With r2SCAN+rVV10, we obtain for the reaction O-Hf(NMe2)3* + H2O → O-Hf(NMe2)2(OH)* + HNMe2 (co-reactant's ligand exchange; following O-H* + Hf(NMe2)4 → O-Hf(NMe2)3* + HNMe2; the grafted Hf is bonded to two O of the surface) on hydroxylated monoclinic HfO2(-111), with 2.3 terminal OH and 2.3 bridging OH per nm² (1.31 nm² cell) a Hf-O internuclear distance across the new bond in the optimized product structure of 1.94 Å. Calculations on the reaction O-H* + O-Hf(MeCp)2(OMe)* → (O)2Hf(MeCp)2* + MeOH (later ligand exchange; following O-H* + Hf(MeCp)2Me(OMe) → O-Hf(MeCp)2(OMe)* + CH4; the grafted Hf is bonded to one O of the surface) on amorphous SiO2 with a surface OH concentration of 4.1 per nm² (1.45 nm² surface cell) with r2SCAN+rVV10 (remark: one patch of a glass that a learned potential made) yield a Hf-O internuclear distance across the new bond in the optimized product structure of 2.08 Å. With r2SCAN+rVV10, we obtain for the reaction O-H* + Hf(MeCp)2Me(OMe) → O-Hf(MeCp)2Me* + MeOH (Hf(MeCp)2Me(OMe) = methoxo(methyl)bis(methylcyclopentadienyl)hafnium) on model native oxide of W: a-WO3, 4.1 OH nm⁻² (1.46 nm² supercell) (remark: one patch of a glass that a learned potential made) a length of the Hf-O bond created by the reaction, measured in the product of 2.06 Å. Calculations on the reaction O-H* + Hf(NMe2)4 → O-Hf(NMe2)3* + HNMe2 (first ligand exchange) on hydroxylated monoclinic ZrO2(-111) with 4.5×10¹⁴ cm⁻² bridging OH groups (1.33 nm² surface cell) with r2SCAN+rVV10 yield a Hf-O internuclear distance across the new bond in the optimized product structure of 2.21 Å.